HSE12 run on Hf2In2N (R-3m) finished: average volume per atom = 18.6 Å3/atom
HSE run on Fe3Si (Fm-3m), -3.6% uniaxial strain along [110] finished: magnetic moment = 2.04 μB per atom [lab value: unstrained Fe3Si (D0_3, Fm-3m): saturation moment per atom = 1.27 μB (6.5 K, bulk, prepared at 800 C)]
r²SCAN run on VNb2N3 (Cm), at the lattice parameters of TaNb2N3 finished: DOS within ~0.2 eV of EF = 0.112 states/eV per atom
WC run on TiGa2Al (I-4m2) finished: DOS within ~0.2 eV of EF = 0.373 states/eV per atom, average vF = 5.379 10⁵ m/s
mBEEF run on MoAl4 (I4/m), at the lattice parameters of CoAl4 finished: computed electronic band gap = 0.00 eV
LDA run on BSe (boron monoselenide) (Fmm2) finished: computed lowest direct bandgap = 2.866 eV
r²SCAN run on CsCu2BiCl6 (R-3), at 0.5 GPa finished: volumetric strain = -2.858 %
LDA run on InGa3P3Sb (P3m1) finished: elastic tensor component C44 = 32.86 GPa, ν_VRH = 0.271, empirically predicted hardness HV = 5.819 GPa, longitudinal sound velocity vl (polycrystalline) = 5.021 km s⁻¹, isotropic aggregate VS = 2.813 km s⁻¹, θD from elastic constants = 328.0 K